Computed values

Calculations on Tl4GeSb2Te (space group I-42m, #121) with PET-MAD-S 1.6 (machine-learned potential) yield an E_form of 0.1 eV/atom. With PET-OMat-S (machine-learned potential), we obtain for V4S5Te3 (space group P3m1) (remark: doubtful: it includes the strain energy of another functional's geometry) an E_form of -0.6 eV/atom. In experiments on Al2SrO4 (P21), the formation enthalpy is -554.98 kcal/mol (298 K). Calculations on Al2SrO4 (space group Pnma, #62) with DFT (LDA) (remark: doubtful: it includes the strain energy of another functional's geometry) yield an E_form of -3.3 eV/atom. Calculations on AgRuMgSi (space group F-43m, #216) with SevenNet-0 (machine-learned potential) yield an E_form of -0.1 eV/atom. Calculations on CdSn3O4 (space group Amm2, #38) with rVV10 yield an E_form of -1.3 eV/atom. With vdW-DF-cx, we obtain for Ti3Ta3C4Si2 (space group P3m1) (remark: doubtful: it includes the strain energy of another functional's geometry) an E_form of -0.9 eV/atom. With DFT-HSE06, we obtain for KAg3SnSe4 (space group P-43m) (remark: doubtful: it includes the strain energy of another functional's geometry) an E_form of -0.4 eV/atom. With DFT-HSE06, we obtain for Al4S4TeSe (space group Imm2) (remark: doubtful: it includes the strain energy of another functional's geometry) an E_form of -1.1 eV/atom. With DFT-r2SCAN, we obtain for Ta2Li2SeS3 (space group P3m1, #156) an E_form of -1.4 eV/atom. With WC, we obtain for WNbC (space group P4/nmm, #129) (remark: doubtful: it includes the strain energy of another functional's geometry) an E_form of -0.4 eV/atom. With PET-OMat-S (machine-learned potential), we obtain for VWC2 (space group P31m, #157) an E_form of 0.1 eV/atom. Calculations on CuTi2As3 (space group P-4m2) with DFT-r2SCAN yield an E_form of -0.6 eV/atom. With DFT-r2SCAN, we obtain for MoTa2C2Si (space group I4mm, #107) an E_form of -0.2 eV/atom. Calculations on HfCaN2 (space group P4/nmm, #129) with DFT (LDA) (remark: doubtful: it includes the strain energy of another functional's geometry) yield an E_form of -1.7 eV/atom. Calculations on HgPb6Te7 (space group I4/mmm, #139) with vdW-DF (remark: doubtful: it includes the strain energy of another functional's geometry) yield an E_form of -0.4 eV/atom. With DFT-PBEsol, we obtain for CsAcS2 (space group P63/mmc) an E_form of -1.9 eV/atom.